triclinic Ag₂HPS₄ in P1, As_{P} defect, substitution level 1/4
functional: LDA
remark: doubtful: it includes the strain energy of another functional's geometry
energy of substitution: 1.07 eV